Crystal, Symmetry, Theory, Result
CuMoO4, C2/c, rVV10, DOS within ~0.4 eV of E_F 0.375 states/eV per atom; spin polarization near E_F -33.37 %; G_VRH 21.80 GPa; aggregate Young's modulus Y (VRH) 58.80 GPa; largest local magnetic moment (spin contribution) 0.557 μ_B; ν_H 0.349
Co3Si, Pmmn, PET-OMat-S (machine-learned potential), ΔH_f -0.3 eV per atom